amorphous In-Ga-Zn oxide (In:Ga:Zn = 1:4:1), O atom (bonded to 1 In and 2 Ga; 3.23 Å from the defect) at interstitial H (charge -1; as a hydroxyl; nearest metals In at 2.4 Å, Ga at 2.5 Å, Ga at 2.7 Å, In at 2.8 Å and In at 2.8 Å) | r2SCAN (remark: not checked against measurements; a learned potential made the glass; metals trap two of the electrons, and in HSE06 such forms are almost never as stable as charge +1; includes a lasting rearrangement of the glass; without the cell's charged background, about 0.2 eV higher per unit of positive charge; with the core hole its sign may differ) | ΔEB(O 1s, initial state) with respect to the pristine-film O average -0.09 eV | O 1s binding energy shift without final-state effects, relative to the same atom in the absence of the defect -0.45 eV
amorphous In-Zn oxide (In:Zn = 1:3), O atom (bonded to 2 In and 2 Zn; 2.99 Å from the defect) at interstitial H (charge +1; as a hydroxyl; nearest metals Zn at 2.4 Å, Zn at 2.4 Å, Zn at 2.6 Å, Zn at 2.6 Å and In at 2.6 Å) | r2SCAN (remark: not checked against measurements; a learned potential made the glass; without the cell's charged background, about 0.2 eV higher per unit of positive charge; with the core hole its sign may differ) | ΔEB(O 1s, initial state) with respect to the pristine-film O average 0.14 eV | O 1s binding energy shift without final-state effects, relative to the same atom in the absence of the defect -0.06 eV
amorphous ternary oxide containing gallium and zinc in a mole ratio of 1 to 1, O atom (bonded to 1 Ga and 2 Zn; 3.24 Å from the defect) at an O vacancy holding one H (charge +1; as H on metal; the missing O was bonded to 1 Ga and 3 Zn; nearest metals Ga at 1.9 Å, Zn at 2.1 Å, Zn at 2.7 Å, Ga at 2.8 Å and Zn at 3.1 Å) | r2SCAN (remark: not checked against measurements; a learned potential made the glass; without the cell's charged background, about 0.2 eV higher per unit of positive charge; with the core hole its sign may differ) | ΔEB(O 1s, initial state) with respect to the pristine-film O average -0.30 eV | O 1s binding energy shift without final-state effects, relative to the same atom in the absence of the defect 0.08 eV
amorphous In-Ga oxide (In:Ga = 3:1), O atom (bonded to 2 In and 1 Ga; 3.05 Å from the defect) at interstitial H (charge -1; as H on metal; nearest metals In at 1.7 Å, In at 2.0 Å, In at 3.0 Å, In at 3.3 Å and In at 3.4 Å) | r2SCAN (remark: not checked against measurements; a learned potential made the glass; usually not the lowest form at this charge; without the cell's charged background, about 0.2 eV higher per unit of positive charge; with the core hole its sign may differ) | ΔEB(O 1s, initial state) with respect to the pristine-film O average -0.06 eV | O 1s binding energy shift without final-state effects, relative to the same atom in the absence of the defect -0.06 eV